First-principles data

formula  case  method  remark  vacancy-mediated migration barrier into an adjacent W vacancy [eV]
W-site Y in amorphous W₅₀Si₂₀N₃₀  averaged over the different sites  PBEsol on r2SCAN geometries  not checked against measurements; a learned potential made the glass; some hops end in hardly any well; only 2 sites gave a value; sites were chosen for an easy hop of the host's atom  1.03
W-site Li in amorphous W₃₆Si₁₄N₅₀  averaged over the different sites  RPBE on r2SCAN geometries  not checked against measurements; a learned potential made the glass; the glass settled further at some sites; sites were chosen for an easy hop of the host's atom  0.30
W-site Ga in amorphous W₃₆Si₁₄N₅₀  averaged over the different sites  RPBE on r2SCAN geometries  not checked against measurements; a learned potential made the glass; the glass settled further at some sites; sites were chosen for an easy hop of the host's atom  0.46